Calculated properties

hybrid DFT (HSE06) predicts that Bi₂Se₂S [R3̄m] has a calculated min. direct gap of 0.66 eV.
hybrid DFT (HSE06) predicts that arsenolite (As₄O₆) [Fd3̄m] has a calculated min. direct gap of 5.47 eV. In the lab, it shows a band gap of 4.0 eV (senarmontite type).